First-principles data

| Formula | Case | Method | Remark | net Bader charge of the sodium atom under attack [e] | Bader effective charge of the departing O atom [e] | Bader charge of the molecule-derived O [e] | net Bader charge on the transferring H [e] |
|---|---|---|---|---|---|---|---|
| Na2Si2O5 in the amorphous state | reaction Na-O + H2O → Na-OH + H-O of one molecule with one Na-O bond, at one 2.33 Å bond picked as typical, with the attacked Na bonded to 5 O, and the leaving O to 1 Si and 3 Na at angles of 94°, 101° and 113° to the bond, at the transition state | r2SCAN+rVV10 | a learned potential made the glass; other bonds change too; the attacked bond doesn't fully break | 0.86 | -1.49 | -1.40 | 0.66 |